W (Im-3m), in shear on (112) along [11-1], other stresses relaxed by DFT-PBEsol => τ_true at shear strain γ = 21% 22.2 GPa, τ_true at shear strain γ = 24.5% 23.9 GPa, τ_true at shear strain γ = 28% 25.3 GPa
polar Pca2₁ phase of ZrO2 with 12.5 cat.% Ga and compensating vacancies on 3.12% of O sites, (111)-oriented film, ε = +2% (biaxial), one Zr28Ga4O62 special quasirandom structure, monodomain, x1 along the long cell axis, x3 along P referenced to fluorite by DFT-PBEsol (remark: not checked against measurements; the polar phase is strongly distorted) => elastic stiffness C44 55 GPa, elastic stiffness C55 35 GPa, elastic stiffness C66 51 GPa
Si-site Cl at the commensurate B20 CoSi(001)/TiN(111) heterointerface, N-terminated on the TiN side, on the highest-compression Si site, 1 solute per 1.15 nm², 6:15 surface-cell ratio, 0° in-plane rotation, TiN under 1.5% and -2.4% strain by DFT-r2SCAN (remark: not checked against measurements; an idealized interface, with no sites tried inside the TiN; the host has moments that may be an artifact; the interface was relaxed in a higher electronic state) => solute binding energy relative to a substitutional site in bulk CoSi, negative if bound -1.58 eV
gaseous As(SH)⁺, cation of: (sulfanyl)arsenic by ωB97M-V//ωB97X-D3(BJ) => ground-state 2S + 1 value 2
amorphous In-Ga oxide (In:Ga = 1:2), Ga atom (bonded to 5 O; to 6 O without the defect; 2.40 Å from the defect) at an O vacancy holding one H (charge -1; as H on metal; the missing O was bonded to 1 In and 3 Ga; nearest metals In at 2.0 Å, Ga at 2.1 Å, Ga at 2.2 Å, Ga at 2.4 Å and Ga at 3.2 Å) by DFT-r2SCAN (remark: such values missed their lab check; a learned potential made the glass; metals trap two of the electrons, and in HSE06 such forms are almost never as stable as charge +1) => C_Q (e²qQ/h) of ⁷¹Ga -26.1 MHz, EFG tensor asymmetry 0.44
reaction MoOCl4* + SiH3* → MoOCl3* + SiH3Cl* on the Si-terminated Mo5Si3(110) surface by harmonic transition-state theory on RPBE//rev-vdW-DF2 (remark: further bonds break past the saddle) => log10 of the forward rate constant in s⁻¹ at 200 °C, per site at unit coverages -4.3, log10 of the forward rate constant in s⁻¹ at 300 °C, per site at unit coverages -1.2, log10 of the forward rate constant in s⁻¹ at 400 °C, per site at unit coverages 1.0
co-substituted layered hexagonal Al0.67Sc0.33N (no buckling allowed) with Be at a cation fraction of 8.33% and O at an anion fraction of 8.33%, fully relaxed Al28Sc16Be4N44O4 supercell, one special quasi-random structure by DFT-PBEsol (remark: not checked against measurements) => energy relative to the wurtzite-type (B4) structure 57.6 meV per formula unit
diamond cubic Si (Fd-3m), interstitial C next to interstitial H, charge +1, Cs symmetry, local vibrational mode: the 2nd highest of 7, a bend or wag of H across its bond to C by PBEsol at r2SCAN's lattice => harmonic vibrational frequency (64-site supercell, single k-point) 1013 cm^-1